{"compound": "NpAl₄(100) slab", "space_group": "Imma", "system": "6.6 Å slab", "method": "GGA-PBEsol", "remark": "not the ground state; doubtful", "net magnetic moment μ [Bohr magnetons per atom]": 0.9}
{"compound": "Pt₂NiZn(100) slab", "space_group": "I4/mmm", "system": "7.8 Å slab", "method": "WC", "net magnetic moment μ [Bohr magnetons per atom]": 0.2}
{"compound": "Fe₄InAl₃", "space_group": "Pmmm", "method": "GGA-PBEsol", "net magnetic moment μ [Bohr magnetons per atom]": 0.4}
{"compound": "WFePt₂", "space_group": "I4/mmm", "method": "MS-B86bl", "net magnetic moment μ [Bohr magnetons per atom]": 0.6}
{"compound": "PuZnGa", "space_group": "Imma", "method": "GGA-PBEsol", "net magnetic moment μ [Bohr magnetons per atom]": 1.8}
{"compound": "ZrV₂B₂(100) slab", "space_group": "I4/mmm", "system": "5.1 Å slab", "method": "r²SCAN", "net magnetic moment μ [Bohr magnetons per atom]": 0.4}
{"compound": "Fe₂Pt₂Ni₃", "space_group": "C2/m", "method": "GGA-PBEsol", "net magnetic moment μ [Bohr magnetons per atom]": 1.2}
{"compound": "Fe₅Pt₅Pd₂", "system": "slab model of the (100) surface, ca. 12 Å thick, in the ordered crystal's own setting, outermost Fe sites occupied by Mn", "method": "r²SCAN", "net magnetic moment μ [Bohr magnetons per atom]": 1.6}
{"compound": "NaMn₃O₆(010) slab", "space_group": "C2/m", "system": "12.6 Å slab", "method": "GGA-PBEsol", "net magnetic moment μ [Bohr magnetons per atom]": 0.9}
{"compound": "IrNi₃(110) slab", "space_group": "P4/mmm", "system": "9.2 Å slab", "method": "HISS", "remark": "doubtful: the cells may be in different spin or electronic states, so their differences needn't come from the stated change", "net magnetic moment μ [Bohr magnetons per atom]": 1.0}
{"compound": "RuNi₂Cu(112̄0) slab", "space_group": "R3m", "system": "6.4 Å slab", "method": "HSE", "remark": "doubtful", "net magnetic moment μ [Bohr magnetons per atom]": 0.7}
{"compound": "Gd₂Te₃(001) slab", "space_group": "Pnma", "system": "11.6 Å slab", "method": "LDA+U", "net magnetic moment μ [Bohr magnetons per atom]": 2.8}